Calculated properties

HSE run on Ca0.5Ba0.5WO4 (space group No. 15), randomly mixed alloy finished: E_c(k) − E_VBM at zone-boundary k = (0, 0, 1) = 6.11 eV, E_c(k ≈ (0.4, 0.37, 1)) − E_VBM = 6.19 eV, E_c(k ≈ (0.3, 0.06, 1)) − E_VBM = 6.27 eV
HSE run on Zr0.875Hf0.125SiO4 (space group No. 141), randomly mixed alloy finished: E_c(k) − E_VBM at zone-boundary k = (0.5, 0.5, 0) = 6.54 eV, E_c(k ≈ (0.3, 0.3, 0.37)) − E_VBM = 6.54 eV, E_c(k ≈ (0, 0, 0.16)) − E_VBM = 6.75 eV